Simulation summary

Crystal	Space group	Case	Method	Volume [Å³/atom]
GeHf$_3$O$_8$	Amm2	-	PET-OMAD-S (machine-learned potential)	10.7
F$_3$P$_3$Y$_4$	P2/m	-	SevenNet-0 (machine-learned potential)	22.2
InAlN2	P3m1	-1% biaxial strain in the (0001) plane	SevenNet-0 (machine-learned potential)	13.1
Nb$_3$Mo$_3$Co$_7$ intermetallic	R3m	-2% [0001] uniaxial strain	MACE-MPA-0 (machine-learned potential)	13.0
MgZn3O4	Cm	Cm order with 46% unlike pairs	rigid-ion Morse (force field)	11.7
ordered In$_{0.75}$Ga$_{0.25}$N	C2/m	ε$_{biax}$ = +1.6% in the (001) plane	PET-MAD-S 1.6 (machine-learned potential)	12.1
ordered MgS$_{0.5}$Se$_{0.5}$	P-4m2	+0.8% [001] uniaxial strain	r²SCAN+D3(BJ)	24.1
ordered Zr$_{0.25}$Ti$_{0.75}$N	Imma	-	GFN1-xTB (tight binding)	9.5